Calculated properties

We ran DFT-HSE06 on hafnium-site germanium (Ge_{Hf}) in ordered Hf₀.₅Zr₀.₅O₂ (P2₁) (atomically ordered alloy) and found that its d_min(Ge–O), q = +2 is 1.82 Å, its off-center displacement of Ge (charge state +2) is 0.38 Å, its d_min(Ge–O), q = 0 is 1.86 Å, its off-center displacement of Ge (charge state 0) is 0.25 Å, its d_min(Ge–O), q = -2 is 1.95 Å and its off-center displacement of Ge (charge state -2) is 0.28 Å. We ran DFT-r2SCAN on zirconium-site germanium (Ge_{Zr}) in ferroelectric orthorhombic zirconium oxide and found that its d_min(Ge–O), q = +2 is 1.84 Å, its off-center displacement of Ge (charge state +2) is 0.39 Å, its d_min(Ge–O), q = +1 is 1.90 Å, its off-center displacement of Ge (charge state +1) is 0.34 Å, its d_min(Ge–O), q = 0 is 1.87 Å and its off-center displacement of Ge (charge state 0) is 0.25 Å.